First-principles data

Sr4N2HI (space group R-3m); GGA-PBEsol; bulk modulus: 45 GPa
HfSe2 (space group P21/c); r²SCAN; calculated band gap: 0.88 eV; vs experiment: HfSe2 (phase not stated): band gap 1.13 eV (indirect, bulk)
BaTa2P2 (space group I4/mmm); r2SCAN+SOC; volume: 22.1 Å³/atom
CuGaSn (space group F-43m); rev-vdW-DF2; calculated band gap: 0.00 eV